[rev-vdW-DF2] Ge7SbSi16 [P-3m1], large pair separation: calculated gap between filled and empty levels = 0.000 eV
[LC-ωPBE] zincblende HgSe [F-43m], Sn dopant on a Se site (Sn_Se), doped with 25% tin: calculated gap between filled and empty levels = 0.000 eV, net spin moment of the cell = 1.999 μB, largest spin moment on one atom = 0.538 μB
[PBEsol+D3] In8PAs7 [Pm], neutral As vacancy (site 5 of 7), 32-atom cell: calculated gap between filled and empty levels = 0.000 eV
[HSE] Cs3CuF6 [P-1], neutral F vacancy (V_F) (site 3 of 3), 30-atom supercell: calculated gap between filled and empty levels = 2.439 eV, net spin moment of the cell = 5 μB, largest spin moment on one atom = 1.207 μB
[r²SCAN+rVV10] ordered Ga0.375Al0.625As0.5Sb0.5 [R3m]: calculated gap between filled and empty levels = 0.147 eV
[HSE] La2Zr2O7 [Fd-3m], Rh substituting for Zr, 1 in 8: calculated gap between filled and empty levels = 1.904 eV, net spin moment of the cell = 1 μB, largest spin moment on one atom = 0.686 μB
[GGA-PBEsol] B3N2P [C222], O dopant on a N site (O_N) (site 3 of 3), sublattice concentration 1/8: calculated gap between filled and empty levels = 0.300 eV
[HSE] antiperovskite Ti3InN, As dopant on a Ti site (As_Ti), sublattice concentration 1/24: calculated gap between filled and empty levels = 0.000 eV
[DFT-LDA] ordered MoS0.25Se0.75Te [P1], neutral Te vacancy (V_Te) (site 2 of 4), 24-atom supercell: calculated gap between filled and empty levels = 0.182 eV
[GGA-PBEsol] ordered Hf0.5Ti0.5NiSi [R3m], neutral Si vacancy (V_Si) (4-fold site), 24-atom supercell: calculated gap between filled and empty levels = 0.018 eV
[GGA-PBEsol] ordered PbS0.625Se0.375 [P2/m], neutral S vacancy (V_S) (site 4 of 4), 32-atom supercell: calculated gap between filled and empty levels = 0.000 eV
[r²SCAN] Ba2LaNbO6 [C2/m], Zn dopant on a Nb site (Zn_Nb), sublattice concentration 1/4: calculated gap between filled and empty levels = 0.000 eV